First-principles data

Q: What does r2SCAN give for tetragonal ScFeAu4 in P4/mmm, tetragonal?
A: The lattice constant a is 3.448 Å, the lattice constant c is 8.695 Å, the density is 14.27 g/cm³, the mean distance to the nearest neighbour is 2.796 Å and the mean distance from Fe to its 10 nearest neighbours is 2.806 Å.

Task: estimate the PBEsol result for tetragonal Ti3InGa2 in P4/mmm, tetragonal.
Answer: elastic constant C33 187.4 GPa, elastic constant C44 100.3 GPa, Drude plasma energy (mean over directions) 4.233 eV, Drude plasma energy (in the basal plane) 4.858 eV, Drude plasma energy (along c) 2.562 eV and resistivity times mean free path, ρλ (mean over directions) 11.59 10⁻¹⁶ Ω m²